Calculated properties

Compound & Case & Method & Remark & Result \\
\hline
cubic HfO$_2$ (111) slab model (space group P$\bar{4}$3m, 4 cation layers, no substrate) & bare slab, symmetry preserved & one-shot HSE06 on r²SCAN+rVV10 orbitals and geometries & not checked against measurements; keeps its phase only while its symmetry is held; the k-mesh can miss a band edge & ionisation energy I measured to the upper of the slab's two vacuum levels 7.84 eV; ionisation energy on the lower-vacuum-level side 7.79 eV; EA (higher-vacuum-level surface) 2.10 eV; electron affinity χ at the face with the lower vacuum level 2.05 eV; calculated bandgap energy (counting any surface states) 5.74 eV \\
free-standing (100) slab of tetragonal (P42/nmc) Hf$_{0.5}$Zr$_{0.5}$O$_2$ with 8 cation layers & hkl for a 3.6 × 3.6 × 5.2 Å cell, Hf/Zr planes alternating, 3 × (O → NH) per face per 37 Å² & one-shot HSE06 on r²SCAN+rVV10 orbitals and geometries & not checked against measurements; it may have no barrier to the lower form; sensitive to the arrangement of H; only metastable; the k-mesh can miss a band edge & ionization energy averaged over both surfaces 5.34 eV; electron affinity E$_{vac}$ − E$_C$ (avg. of both sides) 0.77 eV; calculated bandgap energy (counting any surface states) 4.57 eV \\
freestanding ZrO$_2$ membrane with ($\bar{1}$01) faces and 8 cation layers, derived from the monoclinic P21/c polymorph & 1 × (2 N replacing 3 O) per surface in a 35 Å² cell & r²SCAN+rVV10 & not checked against measurements; the k-mesh can miss a band edge & ionization energy averaged over both surfaces 6.37 eV; electron affinity E$_{vac}$ − E$_C$ (avg. of both sides) 2.58 eV; calculated bandgap energy (counting any surface states) 3.79 eV \\